First-principles data

| Crystal | Case | Theory | Remark | Fermi level, counted upwards from the conduction band minimum, at which the ion takes two electrons and parts into a neutral O vacancy and a distant ion (charge +1) [eV] |
|---|---|---|---|---|
| O-site F dopant in low-density a-InGaZnO4 (5.24 g/cc) | at an O site originally bonded to Ga at 1.81 Å, Ga at 1.86 Å, Zn at 2.00 Å | HSE06 (relaxed in HSE06) | a learned potential made the glass; not checked against measurements; one site in one model | 0.37 |